At the BLYP level, wolframite-type ScNbO₄ (P2/c) shows a V/N of 12.2 A^3/atom.